| crystal | symmetry | functional | hole mass (harmonic mean over directions) [m_e] |
|---|---|---|---|
| Mo4S5Se2Te | No. 6 | LDA | 0.943 |